DFT results

Q: What does r²SCAN give for Cu₁₁Bi₁₀Sb₂S₂₃ (#6)?
A: The energy of formation is -0.32 eV per atom.

Task: estimate the r²SCAN result for TaO₅As (#36).
Answer: bulk modulus 62 GPa